First-principles data

an adlayer of atomic H on Ru(10-11), 0.93 nm² cell by optB88-vdW//rev-vdW-DF2 => adsorbate formation energy averaged over the layer, 17.3 nm⁻², with the chemical potential set by H₂(g) -0.44 eV, adsorbate formation energy averaged over the layer, 22.7 nm⁻², with the chemical potential set by H₂(g) -0.36 eV, adsorbate formation energy averaged over the layer, 23.8 nm⁻², with the chemical potential set by H₂(g) -0.34 eV
CH₂CHCH₂ on CoSi₂(110) with mixed Co/Si termination, supercell area of 1.21 nm² by RPBE//rev-vdW-DF2 (remark: not checked against measurements; the surface itself rearranges; a forced packing, past saturation) => ΔE_f per adsorbate at 8.2 nm^-2 vs. CH₄(g) and H₂(g), mean 4.90 eV
NH adlayer on Al-terminated NiAl(100), supercell area of 1.0 nm² by RPBE//rev-vdW-DF2 (remark: not checked against measurements; the surface itself rearranges) => ΔE_f per adsorbate at 6.0 nm^-2 vs. NH₃(g) and H₂(g), mean -0.87 eV, ΔE_f per adsorbate at 8.0 nm^-2 vs. NH₃(g) and H₂(g), mean -0.77 eV, ΔE_f per adsorbate at 12.1 nm^-2 vs. NH₃(g) and H₂(g), mean -0.63 eV
an adlayer of NH2 on Ir(111), 1.03 nm² cell by optB88-vdW//rev-vdW-DF2 (remark: lies above a mixture of thinner and denser layers in rev-vdW-DF2) => ΔE_f per adsorbate at 12.6 nm^-2 vs. NH₃(g) and H₂(g), mean 0.11 eV, ΔE_f per adsorbate at 13.6 nm^-2 vs. NH₃(g) and H₂(g), mean 0.22 eV
atomic nitrogen overlayer on the Mo/Si-terminated tetragonal MoSi₂(110) surface, supercell area of 1.25 nm² by rev-vdW-DF2 (remark: not checked against measurements; the surface itself rearranges; at best metastable in rev-vdW-DF2; lies above a mixture of thinner and denser layers in rev-vdW-DF2; may be far too high, as forms that rebuild the surface were set aside) => adsorbate formation energy averaged over the layer, 11.2 nm⁻², with the chemical potential set by N₂(g) -0.46 eV
an adlayer of atomic F on Si-terminated C54-TiSi2(111), 1.36 nm² cell by r2SCAN+rVV10//rev-vdW-DF2 (remark: not checked against measurements; the surface itself rearranges; may be far too high, as forms that rebuild the surface were set aside) => adsorbate formation energy averaged over the layer, 15.4 nm⁻², with the chemical potential set by F₂(g) -4.16 eV, adsorbate formation energy averaged over the layer, 17.6 nm⁻², with the chemical potential set by F₂(g) -4.12 eV
CH₃O overlayer on NiSi(010) (mixed Ni/Si termination, b < a < c), supercell area of 1.16 nm² by r2SCAN+rVV10//rev-vdW-DF2 (remark: not checked against measurements; the surface itself rearranges) => mean formation energy per adsorbate at 8.7 per nm², referenced to CH₄(g), H₂O(g) and H₂(g) 0.07 eV, mean formation energy per adsorbate at 9.5 per nm², referenced to CH₄(g), H₂O(g) and H₂(g) 0.24 eV
an adlayer of N(CH3)2 on Mo(321), 1.11 nm² cell by optB88-vdW//rev-vdW-DF2 (remark: a forced packing, past saturation) => mean formation energy per adsorbate at 7.2 per nm², referenced to CH₄(g), NH₃(g) and H₂(g) 1.47 eV, mean formation energy per adsorbate at 8.1 per nm², referenced to CH₄(g), NH₃(g) and H₂(g) 2.03 eV